DFT results

Sr₂SeH₂ (I4/mmm), +6.75% shear deformation between [110] and [001] by r2SCAN -> calculated minimum direct band gap 2.808 eV
CsTl2NbSe4 (I-42m) by PBEsol -> lowest zone-center optical phonon frequency (negative if imaginary) 21.85 cm-1, ε∞ (isotropic average) 6.747, polarization-averaged long-wavelength refractive index 2.598, optical anisotropy Δn (ne − no) -0.447
HfPt₂Au (P4/mmm), with the lattice vectors of HfPt₂Ni by MACE-MPA-0 (machine-learned potential) (remark: without LO-TO splitting) -> highest optical phonon frequency at Γ 209 cm-1
NiCu₃ (Cmmm) by PBEsol -> electron-phonon coupling constant λ 0.092, mean free path of electrons at 300 K 30.50 nm
CaSe₃ (Pc) by PET-OMAD-S (machine-learned potential) -> volume per atom 24.7 Å^3/atom
SrMg₄ (Fmmm) by HSE06 -> calculated band-gap energy 0.00 eV
ZrPt2Ni (P4/mmm) by PBEsol -> ΘD (elastic) 361.3 K
Fe3Al (Fm-3m) by HSE06 -> volume per atom 12.7 Å^3/atom
CaFe₂Si₂N (I4/mmm) by MACE-MPA-0 (machine-learned potential) -> stiffness matrix element C11 127.0 GPa, stiffness matrix element C12 134.6 GPa, stiffness matrix element C13 93.96 GPa, stiffness matrix element C33 303.8 GPa, stiffness matrix element C44 46.88 GPa
B20 PtAl (P213), +1.6% biaxial strain in the (111) plane, other dimensions held by SCAN -> DOS within ~0.2 eV of EF 0.200 states/eV per atom
La₂Pd₂O₅ (P4₂/m), +3% shear deformation between [001] and [110] by r2SCAN -> lowest zone-center optical phonon frequency (negative if imaginary) 95.78 cm-1, ε∞ (isotropic average) 6.572, polarization-averaged long-wavelength refractive index 2.563
ordered In₀.₂₅Ga₀.₇₅As (Amm2) by WC -> volume per atom 24.1 Å^3/atom